pristine monoclinic HfO₂(001), O atom (bonded to C and Al, and to Hf of the surface) of intact adsorbed AlMe2(OiPr), adsorbed at a surface density of 0.95 × 10¹⁴ per cm² / r²SCAN+rVV10 (remark: the surface is metastable, as it has a lower form; at best metastable, as a reacted form is lower; a bond of the surface opens) / O–C bond length 1.49 angstrom / O–Al bond length 1.90 angstrom / O–Hf bond length to the surface 2.08 angstrom / vertical position with respect to the top non-H surface atom prior to adsorption 1.0 angstrom
SiC (P63mc), W on Si's site at the C core of the basal 90° Shockley partial, 4H polytype, Burgers vector 1/3⟨1-100⟩, line along ⟨11-20⟩, glide plane (0001), core structure: glide set, with the single-period reconstruction, one defect per 12.3 Å of line / dielectric-dependent r²SCAN hybrid on r²SCAN geometries (remark: the same calculation in r2SCAN missed its lab check in Si; the clean core has a lower form, which was corrected for) / defect–dislocation interaction energy at EF = Eg/2 above the VBM, attraction counted as positive, charge 0 at the core and +1 in bulk 2.64 eV